{"compound": "hydroxylated monoclinic ZrO2(-111) surface (4.5 bridging OH/nm²)", "system": "surface Zr atom (bonded to 6 O, and to N of the adsorbate; 1.2 Å below the adsorbate-free surface's top heavy atom) beside the adsorbed product of the step O-Zr(C5H5)(NMe2)2* → O-Zr(C5H5)(NMeCH2)* + HNMe2 (earlier: ZrCp(NMe2)3 binds at O-H and loses NMe2 as HNMe2), coverage 0.75 per nm²", "method": "r2SCAN ΔSCF on r2SCAN+rVV10 geometries", "remark": "its lab check passed, but had no case like this; the product may have lower forms; less sure, as electrons probably drifted into a level that the hole pulls down; less sure for a transition metal in a compound", "Zr 3d5/2 BE shift from the substrate signal [eV]": 0.02, "final-state component of the Zr 3d5/2 CLS (referenced to the substrate line) [eV]": -0.08}